Simulation summary

melt-quenched amorphous Se-Te-Ga-In (42 at.% Te, 8 at.% Ga and 7 at.% In, balance Se) by r2SCAN+rVV10 (remark: a learned potential made the glass) => density 5.257 g/cm³, Young's modulus 21.5 GPa, mean bond length 2.631 Å, formation energy -0.155 eV/atom
melt-quenched amorphous Se-Ge-As (32 at.% Ge and 20 at.% As, balance Se) by a learned potential => density 4.445 g/cm³, number density 35.16 atoms/nm³, mean coordination 2.864
melt-quenched amorphous Te-S-Sn-Ga (26 at.% S, 12 at.% Sn and 10 at.% Ga, balance Te) by r2SCAN+rVV10 (remark: a learned potential made the glass) => density 5.121 g/cm³, Young's modulus 24.1 GPa, mean coordination 2.63, mean bond length 2.644 Å, formation energy -0.194 eV/atom
a-Co-Hf-Nb-Ta (16 at.% Hf, 11 at.% Nb and 7 at.% Ta, balance Co) by DFT (r2SCAN) (remark: a learned potential made the glass) => density 11.03 g/cm³, mean coordination 12.4, mean bond length 2.687 Å, formation energy -0.0283 eV/atom
amorphous Hf76Ta24 oxide by r2SCAN+rVV10 (remark: a learned potential made the glass) => density 9.107 g/cm³, Young's modulus 147 GPa, mean coordination of the cations 6.36, mean bond length 2.085 Å, formation energy -3.54 eV/atom
a-Co-B-Fe (35 at.% B and 20 at.% Fe, balance Co) by DFT (r2SCAN) (remark: a learned potential made the glass) => density 7.597 g/cm³, mean coordination 11.8, mean bond length 2.341 Å, formation energy -0.0368 eV/atom
melt-quenched amorphous silicon magnesium tantalum oxide (Si$_{0.58}$Mg$_{0.33}$Ta$_{0.09}$O$_{1.715}$) by a learned potential => density 3.049 g/cm³, number density 73.27 atoms/nm³, mean coordination of the cations 4.369
amorphous La82Zr18 oxide by r2SCAN+rVV10 (remark: a learned potential made the glass) => density 6.157 g/cm³, Young's modulus 88.5 GPa, mean coordination of the cations 6.51, mean bond length 2.406 Å, formation energy -3.69 eV/atom